Computed values

According to transition-state theory on HSE06-D3(BJ)//r²SCAN+rVV10, tricarbonyl(trimethylenemethane)ruthenium adsorbed on a full inhibitor layer of butylphosphonic acid (bound by BuPO3H2 + OH* → PC4H10O3* + H2O; 3.4 per nm²), less one molecule per cell, on amorphous SiO2 with 4.1 OH per nm² (1.45 nm² cell, gas at 10 Pa) (remark: not checked against measurements; one patch of a glass that a learned potential made; the slab has a lower form; with estimated vibrations) has a log10 of the equilibrium fractional coverage by the intact molecule at 250 °C, ignoring reactions of -7.6. According to HSE, an As_i center in ZB gallium(III) arsenide (charge 0, spin 1/2, about Cs symmetry, nucleus: As with 4 Ga at 2.44 to 2.48 Å, 3.24 Å from the atom with the most spin, mean of 2 alike) has an arsenic-75 quadrupolar coupling constant C_Q of 11.6 MHz, an asymmetry parameter η of 0.72, a local spin population from Voronoi analysis of 0.034 electrons, a net s-electron spin within the atom's projector augmented-wave sphere of 0.006 electrons, a site-projected net spin of p character (PAW sphere) of 0.015 electrons and a d-orbital spin population in the atom's PAW sphere of 0.001 electrons. According to GGA-PBEsol, the Ni vacancy on Al/Ni-terminated D513 Ni2Al3(11-20) (bulk-truncated surface) (remark: the same calculation in r2SCAN missed its lab check on pure metals' adatoms; a lower path may exist; this ideal face wouldn't be stable in equilibrium) has a migration energy along [001] of 1.99 eV and a sum of formation and migration energies for diffusion along [001], stoichiometric composition at 300 °C of 2.16 eV. At the ωB97X-D3(BJ) level, gaseous SnMe3(SiCl3)⁻ (doublet, anion of: trimethyl(trichlorosilyl)tin) shows a charge on the Sn atom from Hirshfeld population analysis (HPA) of 0.33 e, a net Hirshfeld charge of each methyl (CH3) ligand of -0.20 e, a Hirshfeld charge on the trichlorosilyl ligand of -0.73 e, a spin population (Hirshfeld) of the tin atom of 0.24, a lowest methyl ligand spin population (Hirshfeld) of 0.02 and a maximum Hirshfeld spin population on a single CH3 ligand of 0.08.